Simulation summary

| Crystal | Case | Theory | Remark | Initial-state Bader charge of Ru (no core hole) [e] | Bader atomic charge q(Ru) in the core-hole final state, hole charge counted [e] |
|---|---|---|---|---|---|
| clean Ru(0001) surface | surface Ru atom (bonded to 9 Ru, and to F of the adsorbate; level with the adsorbate-free surface's top heavy atom; one of 6 alike) beside reacted XeF2 (split into Xe (on Ru) and 2 × F (on Ru)), θ = 0.99 nm⁻² | r2SCAN on r2SCAN+rVV10 geometries | other products may be lower | 0.12 | -0.16 |